Calculated properties

crystal & case & functional & remark & result \\
\hline
amorphous gallium zinc oxide with an atomic Ga:Zn ratio of 1:5 & O atom (bonded to 4 Zn; 3.87 Å from the defect) at interstitial H (charge +1; as a hydroxyl; nearest metals Zn at 2.4 Å, Ga at 2.5 Å, Zn at 2.6 Å, Ga at 2.6 Å and Zn at 2.8 Å) & HSE06 on r2SCAN geometries & such values missed their lab check; a learned potential made the glass & C_Q(¹⁷O) 4.37 MHz \\
amorphous In-Zn oxide (In:Zn = 5:1) & O atom (bonded to 4 In; 2.85 Å from the defect) at an O vacancy (charge +2; the missing O was bonded to 3 In; nearest metals In at 1.9 Å, In at 2.1 Å, In at 3.0 Å, In at 3.6 Å and In at 3.7 Å) & LAK on r2SCAN geometries & such values missed their lab check; a learned potential made the glass; includes a lasting rearrangement of the glass & C_Q(¹⁷O) 2.97 MHz \\
a-In–Ga–Zn–O with cation ratio In:Ga:Zn = 1:2:1 & O atom (neighbours Zn at 1.94 Å (which has 4 O), Ga at 1.99 Å (4 O), In at 2.10 Å (4 O), Zn at 2.11 Å (5 O); 2.41 Å from the defect) at an O vacancy (charge +2; the missing O was bonded to 1 In, 1 Ga and 1 Zn; nearest metals Zn at 2.5 Å, In at 2.8 Å, Ga at 2.9 Å, Ga at 3.2 Å and Zn at 3.3 Å) & HSE06 on r2SCAN geometries & such values missed their lab check; a learned potential made the glass; the sign means little, as η is near 1 & C_Q(¹⁷O) -1.97 MHz; asymmetry η$_Q$ of the quadrupole coupling tensor 0.97 \\
amorphous indium zinc oxide with an atomic In:Zn ratio of 2:1 & O atom (bonded to 3 In and 1 Zn; 3.68 Å from the defect) at an O vacancy with one H 2.5 Å away (charge -1; as H on metal; the missing O was bonded to 4 In; the metals nearest to the vacant site are In at 1.6 Å, In at 1.9 Å, In at 2.4 Å, In at 2.6 Å and Zn at 3.6 Å) & LAK on r2SCAN geometries & such values missed their lab check; a learned potential made the glass; it may ionize in a larger cell; metals trap two of the electrons, and in HSE06 such forms are almost never as stable as charge +1 & C_Q(¹⁷O) 1.90 MHz \\
a-In–Ga–Zn–O with cation ratio In:Ga:Zn = 1:4:1 & O atom (bonded to 3 Ga; 3.58 Å from the defect) at interstitial H (charge +1; as a hydroxyl; nearest metals Ga at 2.4 Å, Ga at 2.4 Å, Ga at 2.7 Å, In at 3.1 Å and Ga at 3.1 Å) & LAK on r2SCAN geometries & such values missed their lab check; a learned potential made the glass & C_Q(¹⁷O) 5.73 MHz \\
non-crystalline Ga$_2$O$_3$ & O atom (bonded to 3 Ga; 2.08 Å from the defect) at interstitial H (charge -1; as a hydroxyl; nearest metals Ga at 2.4 Å, Ga at 2.4 Å, Ga at 2.9 Å, Ga at 3.3 Å and Ga at 3.4 Å) & LAK on r2SCAN geometries & such values missed their lab check; a learned potential made the glass; metals trap two of the electrons; includes a lasting rearrangement of the glass & C_Q(¹⁷O) 5.08 MHz \\
amorphous gallium zinc oxide with an atomic Ga:Zn ratio of 1:1 & O atom (bonded to 1 Ga and 3 Zn; to 1 Ga and 2 Zn without the defect; 2.63 Å from the defect) at interstitial H (charge -1; as a hydroxyl; nearest metals Zn at 2.2 Å, Zn at 2.3 Å, Ga at 2.4 Å, Ga at 2.5 Å and Zn at 2.6 Å) & r2SCAN meta-GGA & such values missed their lab check; a learned potential made the glass; metals trap two of the electrons; includes a lasting rearrangement of the glass & C_Q(¹⁷O) 2.61 MHz; asymmetry η$_Q$ of the quadrupole coupling tensor 0.67 \\
amorphous In-Ga-Zn oxide (In:Ga:Zn = 1:3:6) & O atom (bonded to 1 In, 1 Ga and 2 Zn; 2.70 Å from the defect) at interstitial H (charge -1; as H on metal; nearest metals Zn at 1.7 Å, Ga at 1.9 Å, Ga at 2.8 Å, In at 2.8 Å and Zn at 2.9 Å) & r2SCAN meta-GGA & such values missed their lab check; a learned potential made the glass; usually not the lowest form at this charge & C_Q(¹⁷O) 1.74 MHz; asymmetry η$_Q$ of the quadrupole coupling tensor 0.89 \\
a-In–Ga–Zn–O with cation ratio In:Ga:Zn = 2:3:1 & O atom (bonded to 2 In and 1 Ga; 2.35 Å from the defect) at an O vacancy (charge 0; the missing O was bonded to 2 In, 1 Ga and 1 Zn; nearest metals Zn at 1.6 Å, Ga at 1.7 Å, In at 2.4 Å, In at 2.6 Å and In at 3.5 Å) & LAK on r2SCAN geometries & such values missed their lab check; a learned potential made the glass & C_Q(¹⁷O) 4.83 MHz \\
amorphous In-Zn oxide (In:Zn = 1:2) & O atom (bonded to 2 In and 1 Zn; 2.84 Å from the defect) at an O vacancy holding one H (charge -1; as H on metal; the missing O was bonded to 3 In and 2 Zn; nearest metals In at 1.8 Å, Zn at 2.1 Å, In at 2.3 Å, In at 2.8 Å and Zn at 2.9 Å) & HSE06 on r2SCAN geometries & such values missed their lab check; a learned potential made the glass; it may ionize in a larger cell; metals trap two of the electrons, and in HSE06 such forms are almost never as stable as charge +1 & C_Q(¹⁷O) 3.49 MHz \\
amorphous gallium zinc oxide with an atomic Ga:Zn ratio of 1:2 & O atom (bonded to 1 Ga and 3 Zn; 3.36 Å from the defect) at an O vacancy holding one H (charge -1; as H on metal; the missing O was bonded to 1 Ga and 3 Zn; nearest metals Zn at 1.7 Å, Ga at 1.9 Å, Zn at 1.9 Å, Zn at 2.0 Å and Zn at 3.5 Å) & HSE06 on r2SCAN geometries & such values missed their lab check; a learned potential made the glass; it may ionize in a larger cell; metals trap two of the electrons, and in HSE06 such forms are almost never as stable as charge +1 & C_Q(¹⁷O) -2.46 MHz \\
amorphous gallium zinc oxide with an atomic Ga:Zn ratio of 5:1 & O atom (bonded to 2 Ga and 1 Zn; 2.86 Å from the defect) at an O vacancy with one H 2.9 Å away (charge -1; as H on metal; the missing O was bonded to 3 Ga; the metals nearest to the vacant site are Ga at 1.6 Å, Ga at 1.6 Å, Ga at 2.1 Å, Ga at 3.4 Å and Ga at 3.4 Å) & r2SCAN meta-GGA & such values missed their lab check; a learned potential made the glass; metals trap two of the electrons & C_Q(¹⁷O) 5.59 MHz; asymmetry η$_Q$ of the quadrupole coupling tensor 0.39 \\
amorphous indium gallium oxide with an atomic In:Ga ratio of 2:1 & O atom (bonded to 3 In and 1 Ga; 2.89 Å from the defect) at an O vacancy with one H 4.4 Å away (charge +1; as H on metal; the missing O was bonded to 1 In and 2 Ga; the metals nearest to the vacant site are Ga at 2.1 Å, Ga at 2.5 Å, In at 2.7 Å, In at 3.1 Å and Ga at 3.2 Å) & HSE06 on r2SCAN geometries & such values missed their lab check; a learned potential made the glass & C_Q(¹⁷O) 3.49 MHz \\
amorphous gallium zinc oxide with an atomic Ga:Zn ratio of 2:1 & O atom (bonded to 1 Ga and 3 Zn at 1.93 to 2.09 Å), melt-quench model no. 8, without defects & HSE06 on r2SCAN geometries & such values missed their lab check; a learned potential made the glass & C_Q(¹⁷O) -1.48 MHz \\
amorphous indium gallium oxide with an atomic In:Ga ratio of 1:1 & O atom (bonded to 2 In and 1 Ga at 1.83 to 2.14 Å), melt-quench model no. 6, without defects & r2SCAN meta-GGA & such values missed their lab check; a learned potential made the glass & C_Q(¹⁷O) 4.23 MHz; asymmetry η$_Q$ of the quadrupole coupling tensor 0.72 \\
amorphous In-Zn oxide (In:Zn = 1:1) & O atom (bonded to 3 In; 1.61 Å from the defect) at an O vacancy (charge +2; the missing O was bonded to 4 In; nearest metals In at 2.2 Å, In at 2.3 Å, In at 2.4 Å, In at 2.8 Å and Zn at 3.2 Å) & HSE06 on r2SCAN geometries & such values missed their lab check; a learned potential made the glass & C_Q(¹⁷O) 3.62 MHz \\
amorphous indium gallium oxide with an atomic In:Ga ratio of 3:1 & O atom (bonded to 4 In; 2.85 Å from the defect) at an O vacancy (charge 0; the missing O was bonded to 4 In; nearest metals In at 1.5 Å, In at 2.2 Å, In at 2.2 Å, In at 2.5 Å and In at 3.7 Å) & HSE06 on r2SCAN geometries & such values missed their lab check; a learned potential made the glass & C_Q(¹⁷O) -1.95 MHz \\
amorphous In-Ga-Zn oxide (In:Ga:Zn = 1:3:2) & O atom (neighbours Ga at 1.78 Å (which has 3 O), Zn at 2.01 Å (5 O), In at 2.12 Å (5 O); 2.69 Å from the defect) at an O vacancy holding one H (charge +1; as H on metal; the missing O was bonded to 2 Ga and 1 Zn; nearest metals Ga at 1.8 Å, Ga at 1.9 Å, Zn at 2.2 Å, Ga at 2.9 Å and Zn at 3.4 Å) & LAK on r2SCAN geometries & such values missed their lab check; a learned potential made the glass & C_Q(¹⁷O) 4.45 MHz; asymmetry η$_Q$ of the quadrupole coupling tensor 0.88 \\
non-crystalline In$_2$O$_3$ & O atom (bonded to 4 In; 2.94 Å from the defect) at interstitial H (charge -1; as a hydroxyl; nearest metals In at 2.6 Å, In at 2.7 Å, In at 2.9 Å, In at 3.2 Å and In at 3.2 Å) & HSE06 on r2SCAN geometries & such values missed their lab check; a learned potential made the glass; metals trap two of the electrons, and in HSE06 such forms are almost never as stable as charge +1; includes a lasting rearrangement of the glass & C_Q(¹⁷O) 2.82 MHz \\
amorphous indium zinc oxide with an atomic In:Zn ratio of 1:3 & O atom (bonded to 3 In; 3.46 Å from the defect) at an O vacancy (charge 0; the missing O was bonded to 3 In and 1 Zn; nearest metals In at 1.8 Å, In at 2.0 Å, Zn at 2.5 Å, In at 2.7 Å and In at 3.5 Å) & LAK on r2SCAN geometries & such values missed their lab check; a learned potential made the glass; it may ionize in a larger cell & C_Q(¹⁷O) 4.28 MHz \\
a-In–Ga–Zn–O with cation ratio In:Ga:Zn = 10:1:1 & O atom (bonded to 3 In and 1 Zn; 3.66 Å from the defect) at an O vacancy with one H 2.5 Å away (charge -1; as H on metal; the missing O was bonded to 2 In and 1 Ga; the metals nearest to the vacant site are In at 1.4 Å, Ga at 1.6 Å, In at 2.2 Å, In at 3.2 Å and In at 3.5 Å) & r2SCAN meta-GGA & such values missed their lab check; a learned potential made the glass; metals trap two of the electrons, and in HSE06 such forms are almost never as stable as charge +1 & C_Q(¹⁷O) -4.42 MHz; asymmetry η$_Q$ of the quadrupole coupling tensor 0.63 \\
a-In–Ga–Zn–O with cation ratio In:Ga:Zn = 2:1:2 & O atom (neighbours Ga at 1.83 Å (which has 4 O), Zn at 1.93 Å (5 O), In at 2.27 Å (6 O); H at 2.24 Å; 2.24 Å from the defect) at an O vacancy with one H 2.9 Å away (charge -1; as H on metal; the missing O was bonded to 2 Ga and 1 Zn; the metals nearest to the vacant site are In at 2.1 Å, In at 2.1 Å, Zn at 2.2 Å, Zn at 3.3 Å and Ga at 3.4 Å) & HSE06 on r2SCAN geometries & such values missed their lab check; a learned potential made the glass; it may ionize in a larger cell; metals trap two of the electrons, and in HSE06 such forms are almost never as stable as charge +1; includes a lasting rearrangement of the glass & C_Q(¹⁷O) 5.18 MHz; asymmetry η$_Q$ of the quadrupole coupling tensor 0.13 \\
amorphous In-Zn oxide (In:Zn = 1:5) & O atom (neighbours Zn at 1.92 Å (which has 3 O), Zn at 1.94 Å (4 O), In at 2.13 Å (6 O); 3.17 Å from the defect) at interstitial H (charge -1; as H on metal; nearest metals Zn at 1.7 Å, Zn at 1.7 Å, Zn at 1.7 Å, Zn at 3.3 Å and Zn at 3.4 Å) & r2SCAN meta-GGA & such values missed their lab check; a learned potential made the glass; usually not the lowest form at this charge & C_Q(¹⁷O) -1.90 MHz; asymmetry η$_Q$ of the quadrupole coupling tensor 0.77 \\
amorphous In-Ga-Zn oxide (In:Ga:Zn = 2:1:3) & O atom (bonded to 2 Ga and 1 Zn at 1.84 to 1.93 Å), defect-free, quenched sample 3 & HSE06 on r2SCAN geometries & such values missed their lab check; a learned potential made the glass & C_Q(¹⁷O) 6.03 MHz \\
amorphous indium gallium oxide with an atomic In:Ga ratio of 1:2 & O atom (bonded to 1 In and 3 Ga; to 1 In and 2 Ga without the defect; 2.40 Å from the defect) at an O vacancy with one H 2.7 Å away (charge -1; as H on metal; the missing O was bonded to 1 In and 2 Ga; the metals nearest to the vacant site are Ga at 0.8 Å, In at 2.3 Å, Ga at 2.8 Å, Ga at 3.2 Å and Ga at 3.5 Å) & LAK on r2SCAN geometries & such values missed their lab check; a learned potential made the glass; metals trap two of the electrons, and in HSE06 such forms are almost never as stable as charge +1 & C_Q(¹⁷O) 4.24 MHz \\
a-In–Ga–Zn–O with cation ratio In:Ga:Zn = 2:1:1 & O atom (bonded to 3 In and 1 Zn; 3.49 Å from the defect) at interstitial H (charge -1; as a hydroxyl; nearest metals Zn at 2.4 Å, Zn at 2.4 Å, Ga at 2.8 Å, In at 2.9 Å and Ga at 3.0 Å) & r2SCAN meta-GGA & such values missed their lab check; a learned potential made the glass; it may ionize in a larger cell; metals trap two of the electrons, and in HSE06 such forms are almost never as stable as charge +1 & C_Q(¹⁷O) -0.80 MHz; asymmetry η$_Q$ of the quadrupole coupling tensor 0.55 \\
amorphous In-Ga oxide (In:Ga = 1:5) & O atom (bonded to 1 In and 2 Ga at 1.82 to 2.21 Å) (the highest in coupling of 3 such), defect-free, quenched sample 6 & r2SCAN meta-GGA & such values missed their lab check; a learned potential made the glass & C_Q(¹⁷O) 6.06 MHz; asymmetry η$_Q$ of the quadrupole coupling tensor 0.47 \\
a-In–Ga–Zn–O with cation ratio In:Ga:Zn = 3:2:1 & O atom (neighbours Ga at 1.86 Å (which has 4 O), Ga at 1.94 Å (5 O), Zn at 2.05 Å (5 O), In at 2.36 Å (6 O); 2.26 Å from the defect) at an O vacancy (charge +2; the missing O was bonded to 1 In, 2 Ga and 1 Zn; nearest metals In at 2.3 Å, Ga at 2.3 Å, Ga at 2.4 Å, Zn at 2.9 Å and Ga at 3.0 Å) & LAK on r2SCAN geometries & such values missed their lab check; a learned potential made the glass & C_Q(¹⁷O) 3.23 MHz; asymmetry η$_Q$ of the quadrupole coupling tensor 0.79 \\
amorphous In-Ga-Zn oxide (In:Ga:Zn = 4:1:1) & O atom (bonded to 2 In, 1 Ga and 1 Zn; 3.11 Å from the defect) at an O vacancy (charge 0; the missing O was bonded to 2 In and 1 Ga; nearest metals Ga at 1.6 Å, In at 1.8 Å, In at 2.5 Å, In at 3.3 Å and In at 3.5 Å) & LAK on r2SCAN geometries & such values missed their lab check; a learned potential made the glass & C_Q(¹⁷O) -2.18 MHz \\
a-In–Ga–Zn–O with cation ratio In:Ga:Zn = 5:1:3 & O atom (bonded to 1 Ga and 3 Zn at 1.82 to 2.06 Å), melt-quench model no. 6, without defects & r2SCAN meta-GGA & such values missed their lab check; a learned potential made the glass; the sign means little, as η is near 1 & C_Q(¹⁷O) 1.61 MHz; asymmetry η$_Q$ of the quadrupole coupling tensor 0.92 \\
amorphous InGaZnO4 of low density (5.53 g/cm³) & O atom (bonded to 1 In, 1 Ga and 2 Zn; 3.44 Å from the defect) at an O vacancy holding one H (charge -1; as H on metal; the missing O was bonded to 1 Ga and 2 Zn; nearest metals Zn at 1.2 Å, Zn at 1.8 Å, Ga at 1.9 Å, Zn at 3.3 Å and Ga at 3.8 Å) & r2SCAN meta-GGA & such values missed their lab check; a learned potential made the glass; it may ionize in a larger cell; metals trap two of the electrons, and in HSE06 such forms are almost never as stable as charge +1 & C_Q(¹⁷O) 2.12 MHz; asymmetry η$_Q$ of the quadrupole coupling tensor 0.67 \\
amorphous In-Ga-Zn oxide (In:Ga:Zn = 5:1:6) & O atom (bonded to 2 In and 2 Zn; 3.84 Å from the defect) at an O vacancy (charge +2; the missing O was bonded to 2 In and 2 Zn; nearest metals Zn at 2.1 Å, In at 2.2 Å, In at 2.3 Å, Zn at 2.4 Å and Zn at 3.2 Å) & LAK on r2SCAN geometries & such values missed their lab check; a learned potential made the glass & C_Q(¹⁷O) 2.60 MHz \\